crystal	case	theory	remark	result
wurtzite GaN with 25% Cr on the cation sublattice	stress-free, single Ga36Cr12N48 special quasirandom structure, collective polarization reversal through the hexagonal-BN-like intermediate	r²SCAN+rVV10	an electronic state is unsure	volume per cation site (at the transition state) 21.81 Å³; c/a ratio (at the transition state) 1.322
polar o-ZrO2 co-doped on the cation sublattice with La (6.25%) and Ta (6.25%)	epitaxial constraint: polar phase (001), biaxial strain 0%, orientation of lowest energy for this phase, 1 SQS, Zr28La2Ta2O64	r²SCAN+rVV10	-	volume per cation site 34.48 Å³; mean in-plane stress (positive if tensile) 0.0 GPa
AlN in the flat-layer P6_3/mmc-type hexagonal structure (planarity imposed), with Mg on 8.33% and Si on 8.33% of cation sites	Al40Mg4Si4N48 SQS supercell, one configuration, coherent with wurtzite (0001) at 0% biaxial strain	r²SCAN+rVV10	-	volume per cation site 18.45 Å³; c/a ratio 1.417; mean in-plane stress (positive if tensile) -33.1 GPa
antipolar orthorhombic (Pbca) ZrO2 with S on 3.12% of the anion sites	fully relaxed Zr32O62S2 supercell	r²SCAN+rVV10	-	volume per cation site 34.26 Å³
wurtzite AlN co-doped with Be (8.33% of cation sites) and Hf (8.33% of cation sites)	no applied stress, one quasirandom Al40Be4Hf4N48 supercell, lowest-energy route found for polarity inversion of 48 f.u., path unconstrained	r²SCAN+rVV10	-	volume per cation site (at the transition state) 21.48 Å³; c/a ratio (at the transition state) 1.606; calculated band gap (at the transition state) 2.6 eV
AlN in the flat-layer P6_3/mmc-type hexagonal structure (planarity imposed), with Mg on 8.33% and Ti on 8.33% of cation sites	Al40Mg4Ti4N48 SQS supercell, one configuration, coherent with wurtzite (0001) at +2% biaxial strain	r²SCAN+rVV10	-	volume per cation site 19.23 Å³; c/a ratio 1.342; mean in-plane stress (positive if tensile) -18.0 GPa
nonpolar orthorhombic Pbcn polymorph of Hf0.5Zr0.5O2 in which La occupies 3.12% of the metal positions and F occupies 1.56% of the anion positions	σ = 0, single SQS configuration, Zr16Hf15LaO63F	r²SCAN+rVV10	-	volume per cation site 36.96 Å³
Hf-doped layered hexagonal Zn0.67Mg0.33O with charge-compensating cation vacancies (Hf on 4.17%, vacancies on 4.17% of cation sites), layers held flat	σ = 0, single SQS configuration, Zn28Mg16Hf2O48	r²SCAN+rVV10	-	volume per cation site 22.48 Å³; c/a ratio 1.267
wurtzite GaN co-doped with Sr (25% of cation sites) and Si (25% of cation sites)	σ = 0, single SQS configuration, Ga24Sr12Si12N48	r²SCAN+rVV10	-	volume per cation site 25.44 Å³; c/a ratio 1.576; mean internal parameter u 0.3849
polar o-ZrO2 co-doped on the cation sublattice with Ga (3.12%) and V (3.12%)	stress-free, single Zr30GaVO64 special quasirandom structure, collective polarization reversal through the nonpolar tetragonal intermediate	r²SCAN+rVV10	-	volume per cation site (at the transition state) 33.95 Å³; calculated band gap (at the transition state) 2.5 eV
V,N-codoped polar orthorhombic ZrO2 (Pca2₁) with V on 12.5% of cation sites and N on 6.25% of anion sites	σ = 0, one Zr28V4O60N4 SQS supercell, coherent polarization reversal with polar/spacer layer exchange	r²SCAN+rVV10	the polar phase is strongly distorted; a more distorted form of the stress-free polar phase is lower	volume per cation site (at the transition state) 33.87 Å³; calculated band gap (at the transition state) 2.1 eV
polar orthorhombic (Pca21) ZrO2 with Mg on 6.25% of the cation sites and compensating vacancies on 3.12% of the O sites	0% biaxially strained (111) film, disorder represented by a single Zr30Mg2O62 SQS, concerted polarization flip via Pbcm as the oxygens pass between cations from one side of their plane to the other	r²SCAN+rVV10	-	volume per cation site (at the transition state) 33.29 Å³; calculated band gap (at the transition state) 3.5 eV
Hf0.5Zr0.5O2:Zn (3.12 cat%) in the monoclinic P21/c phase with compensating V_O on 1.56% of sites	epitaxial constraint: polar phase (111), biaxial strain +2%, orientation of lowest energy for this phase, 1 SQS, Zr16Hf15ZnO63	r²SCAN+rVV10	-	volume per cation site 33.58 Å³; mean in-plane stress (positive if tensile) -1.6 GPa
polar orthorhombic ZrO2 (space group 29) with a cation-site Ce fraction of 6.25%	epitaxial constraint: polar phase (111), biaxial strain +1%, orientation of lowest energy for this phase, 1 SQS, Zr30Ce2O64	r²SCAN+rVV10	-	volume per cation site 34.79 Å³; mean in-plane stress (positive if tensile) 3.6 GPa
polar orthorhombic (Pca21) HfO2 with Sr on 6.25% of the cation sites and compensating vacancies on 3.12% of the O sites	(111) film at 0% biaxial strain, one quasi-random Hf30Sr2O62 cell, lowest unconstrained path found for polarization reversal in 32 formula units	r²SCAN+rVV10	-	volume per cation site (at the transition state) 33.46 Å³; calculated band gap (at the transition state) 4.3 eV
Pbcn-phase HfO2 with Be substituting 3.12% of the cations, compensated by O vacancies at 1.56% of O sites	epitaxial constraint: polar phase (111), biaxial strain +2%, orientation of lowest energy for this phase, 1 SQS, Hf31BeO63	r²SCAN+rVV10	-	volume per cation site 35.65 Å³; mean in-plane stress (positive if tensile) 1.3 GPa
polar orthorhombic (Pca21) Hf0.25Zr0.75O2 with La on 6.25% of the cation sites and compensating vacancies on 1.56% of the O sites	stress-free, one quasi-random Zr23Hf7La2O63 cell, uniform polarization reversal with the polar and spacer layers swapping roles	r²SCAN+rVV10	-	volume per cation site (at the transition state) 34.44 Å³; calculated band gap (at the transition state) 4.1 eV
Y-doped antipolar orthorhombic Pbca HfO2 with 6.25% Y on the cation sites and 1.56% charge-compensating O vacancies on the O sites	epitaxial constraint: polar phase (001), biaxial strain -2%, orientation of lowest energy for this phase, 1 SQS, Hf30Y2O63	r²SCAN+rVV10	-	volume per cation site 33.27 Å³; mean in-plane stress (positive if tensile) -0.4 GPa
sphalerite-type AlN with In and La occupying 8.33% and 8.33% of the cation sublattice, respectively	σ = 0, single SQS configuration, Al40In4La4N48	r²SCAN+rVV10	-	volume per cation site 22.96 Å³
Mg/W co-doped orthorhombic Pbcn HfO2 with 6.25% Mg and 6.25% W on the cation sites	σ = 0, single SQS configuration, Hf28Mg2W2O64	r²SCAN+rVV10	-	volume per cation site 36.06 Å³
AlN in the flat-layer P6_3/mmc-type hexagonal structure (planarity imposed), with Ca on 4.17% and Ge on 4.17% of cation sites	σ = 0, single SQS configuration, Al44Ca2Ge2N48	r²SCAN+rVV10	-	volume per cation site 19.95 Å³; c/a ratio 1.262
zinc blende ZnO doped with Al on 4.17% of cation sites, charge-compensated by cation vacancies on 2.08% of cation sites	σ = 0, single SQS configuration, Zn45Al2O48	r²SCAN+rVV10	-	volume per cation site 23.21 Å³